DFT results

When α-Ga2O3 (R-3c) with F on 1.04% of the O sites (6.5×10²⁰ cm⁻³) (periodic array of neutral dopants, at the undoped r2SCAN lattice, no spin-orbit coupling) is calculated with LAK on r2SCAN geometries (remark: the same calculation in HSE06 missed its lab check), the theoretical doped-minus-undoped band gap difference using the host-like band edges is -0.039 eV.
We ran TASK on r2SCAN geometries on Zn2SnO4 (P4122) with Ga on 3.12% of the Zn sites (7.7×10²⁰ cm⁻³) (periodic array of neutral dopants, site beside 6 O, at the undoped r2SCAN lattice, site symmetry 2, no spin-orbit coupling) (remark: the same calculation in HSE06 missed its lab check; another form is close in energy, and other methods may prefer it) and found that its theoretical doped-minus-undoped band gap difference using the host-like band edges is -0.070 eV.
We ran HSE06 on r2SCAN+rVV10 geometries on 2H-MoS2 (space group P63/mmc) with V replacing 3.12% of the Mo atoms (5.8×10²⁰ cm⁻³) (layered bulk crystal, periodic neutral dopants, pristine r2SCAN+rVV10 cell, no SOC) (remark: this method missed its lab check) and found that its theoretical doped-minus-undoped band gap difference using the host-like band edges is -0.095 eV.
We ran TASK on r2SCAN+rVV10 geometries on 2H-MoSe2:F (P63/mmc, [F] = 3.2×10²⁰ cm⁻³, 1% of Se sites) (no SOC, bulk layered, periodic neutral dopants at the undoped r2SCAN+rVV10 lattice constants, m site) (remark: not checked against measurements; another form is close in energy, and other methods may prefer it; other states lie between the host-like edges) and found that its theoretical doped-minus-undoped band gap difference using the host-like band edges is -0.001 eV.
We ran DFT-r2SCAN on anatase-phase TiO2 (space group I41/amd) with 0.781% of the O atoms replaced by H (4.6×10²⁰ cm⁻³) (non-SOC calculation, ordered array of neutral impurities, host at its undoped r2SCAN lattice constants) (remark: the same calculation in HSE06 missed its lab check) and found that its theoretical doped-minus-undoped band gap difference using the host-like band edges is 0.046 eV.
We ran LAK on r2SCAN geometries on ZnTe (F-43m) at 6.25% Li occupancy of the Zn site (1.1×10²¹ Li atoms per cm³) (without spin-orbit coupling, r2SCAN+rVV10 cell size and shape kept as before doping, periodically spaced neutral dopants) (remark: the same calculation in HSE06 missed its lab check) and found that its theoretical doped-minus-undoped band gap difference using the host-like band edges is 0.077 eV.
We ran LAK on r2SCAN geometries on Sn-substituted InSb (F-43m, 3.12% Sn occupancy on the Sb site, 4.5×10²⁰ cm⁻³) (without spin-orbit coupling, r2SCAN+rVV10 cell size and shape kept as before doping, periodically spaced neutral dopants) (remark: the same calculation in HSE06 missed its lab check) and found that its theoretical doped-minus-undoped band gap difference using the host-like band edges is -0.033 eV.
When Pb-substituted SiGe (F-43m, 1.56% Pb occupancy on the Ge site, 3.7×10²⁰ cm⁻³) (periodically doped ordered alloy, neutral impurities, r2SCAN cell parameters from before doping, excluding SOC) is calculated with HSE06 on r2SCAN geometries (remark: this method missed its lab check), the theoretical doped-minus-undoped band gap difference using the host-like band edges is -0.029 eV.
We ran TASK on r2SCAN geometries on GaAs (F-43m) at 6.25% Sc occupancy of the Ga site (1.4×10²¹ Sc atoms per cm³) (non-SOC calculation, ordered array of neutral impurities, host at its undoped r2SCAN lattice constants) (remark: the same calculation in HSE06 missed its lab check) and found that its theoretical doped-minus-undoped band gap difference using the host-like band edges is 0.298 eV.
We ran DFT-r2SCAN on V-doped ZnO (P63mc, 1.39% of Zn sites substituted, 5.9×10²⁰ cm⁻³) (non-SOC calculation, ordered array of neutral impurities, host at its undoped r2SCAN lattice constants) (remark: the same calculation in HSE06 missed its lab check) and found that its theoretical doped-minus-undoped band gap difference using the host-like band edges is 0.026 eV.
When P63mc 4H-SiC with 2.78% Pb occupancy of the C sublattice (1.3×10²¹ cm⁻³) (uncharged dopants in a regular array, each on a hexagonal site next to 4 silicon atoms, r2SCAN lattice as before doping, 3m symmetry at the dopant, SOC ignored) is calculated with TASK on r2SCAN geometries (remark: the same calculation in HSE06 missed its lab check; another form is close in energy, and other methods may prefer it; other states lie between the host-like edges), the theoretical doped-minus-undoped band gap difference using the host-like band edges is 0.128 eV.
We ran LAK on r2SCAN geometries on B-substituted GaN (P63mc, Ga-site dopant fraction 2.78%, dopant concentration 1.2×10²¹ cm⁻³) (non-SOC calculation, ordered array of neutral impurities, host at its undoped r2SCAN lattice constants) (remark: the same calculation in HSE06 missed its lab check) and found that its theoretical doped-minus-undoped band gap difference using the host-like band edges is -0.066 eV.
When GaSb (F-43m) at 6.25% Ge occupancy of the Ga site (1.1×10²¹ Ge atoms per cm³) (without spin-orbit coupling, r2SCAN+rVV10 cell size and shape kept as before doping, periodically spaced neutral dopants) is calculated with HSE06 on r2SCAN geometries (remark: this method missed its lab check), the theoretical doped-minus-undoped band gap difference using the host-like band edges is -0.268 eV.
We ran DFT-r2SCAN on AlP (F-43m) at 6.25% Sn occupancy of the Al site (1.5×10²¹ Sn atoms per cm³) (non-SOC calculation, ordered array of neutral impurities, host at its undoped r2SCAN lattice constants) (remark: the same calculation in HSE06 missed its lab check) and found that its theoretical doped-minus-undoped band gap difference using the host-like band edges is -0.023 eV.
When InN (P63mc) with Se on 2.78% of the N sites (8.9×10²⁰ cm⁻³) (periodic array of neutral dopants, at the undoped r2SCAN lattice, no spin-orbit coupling) is calculated with LAK on r2SCAN geometries (remark: the same calculation in HSE06 missed its lab check), the theoretical doped-minus-undoped band gap difference using the host-like band edges is 0.026 eV.
When rutile GeO2:Hf (P42/mnm) with Hf_Ge on 6.25% of Ge sites, 2.2×10²¹ cm⁻³ (non-SOC calculation, ordered array of neutral impurities, host at its undoped r2SCAN lattice constants) is calculated with DFT-r2SCAN (remark: the same calculation in HSE06 missed its lab check), the theoretical doped-minus-undoped band gap difference using the host-like band edges is 0.316 eV.